{"formula": "ordered Ba0.5Sr0.5ZrO3", "sg": "Pmm2, #25", "case": "[010] axis strained uniaxially by -0.5%", "xc": "PBE", "theoretical E_g^dir [eV]": 3.554}
{"formula": "SrZrO3", "sg": "R3m, #160", "xc": "LDA (VWN)", "theoretical E_g^dir [eV]": 3.774}
{"formula": "ordered Al0.75In0.25As", "sg": "P-43m, #215", "xc": "HSE06@PBE", "theoretical E_g^dir [eV]": 1.885}
{"formula": "hexagonal La2O3", "sg": "P-3m1", "case": "+0.75% biaxial strain in the (0001) plane", "xc": "r2SCAN", "theoretical E_g^dir [eV]": 4.390, "expt.": "La2O3 (C-form, Ia-3): optical gap 5.6 eV (film, onset of strong absorption, UV absorption edge)"}
{"formula": "ZrPI", "case": "2D sheet", "xc": "HSE06@PBE", "theoretical E_g^dir [eV]": 2.857}
{"formula": "BiScO3", "sg": "R3c, #161", "xc": "PBE", "theoretical E_g^dir [eV]": 3.233}
{"formula": "cubic K3Bi", "xc": "GW (G₀W₀@PBE)", "theoretical E_g^dir [eV]": 0.744}
{"formula": "Sn3N4", "sg": "P31c, #159", "xc": "PBE+D3(BJ)", "theoretical E_g^dir [eV]": 0.357, "expt.": "Sn3N4 (γ, spinel, Fd-3m): band gap 1.55 eV"}
{"formula": "BaGeO3", "sg": "R32", "xc": "HSE06@PBE", "theoretical E_g^dir [eV]": 2.413}
{"formula": "InScO3", "sg": "P6_3/mmc, #194", "case": "in the unit cell of InGaO3", "xc": "rev-vdW-DF2", "theoretical E_g^dir [eV]": 2.979}
{"formula": "CsGeClI2", "sg": "P4/mmm, #123", "xc": "GW (G₀W₀@PBE)", "theoretical E_g^dir [eV]": 0.709}
{"formula": "ordered Cd0.5Hg0.5BrI", "sg": "P-4m2, #115", "case": "[110] axis strained uniaxially by -1%", "xc": "B3LYP", "theoretical E_g^dir [eV]": 2.452}